Compound	Case	Theory	Effective coordination number of O	Mean bond length of O [Å]
(Ga, Ta) co-doped monoclinic ZrO2 (P21/c) with 12.5% Ga and 12.5% Ta on the cation sites	fully relaxed, single Zr24Ga4Ta4O64 SQS	r²SCAN+rVV10	3.3	2.102